Simulation summary

optB86b-vdW predicts that CaZn2Al2 (Fmmm) has a DOS near EF (about ±0.4 eV) of 0.354 states/eV per atom.